Simulation summary

[PBE+D3] AgGaNBr [R3m]: cell volume per atom = 17.7 A^3/atom
[r2SCAN] InGa2As3 [Cm]: cell volume per atom = 24.6 A^3/atom
[PBE] ordered Sc0.25Ga0.25Al0.5N [P4mm]: cell volume per atom = 9.7 A^3/atom
[LDA] Ba4Zr3PbO12 [Im-3m]: cell volume per atom = 14.6 A^3/atom